Calculated properties

[transition-state theory on ωB97M-V//r²SCAN+rVV10] non-crystalline HfO2 with 6.7 surface OH groups per square nanometer, H2O adsorbed on a full inhibitor layer of CF3COOH (bound by CF3COOH + OH* → C2O2F3* + H2O; 4.2 per nm²), A = 1.19 nm², P = 10 Pa (remark: r2SCAN+rVV10 missed its lab check on layers' densities and losses; one patch of a glass that a learned potential made): log10 θeq of the intact molecule at 250 °C, neglecting reactions = -0.6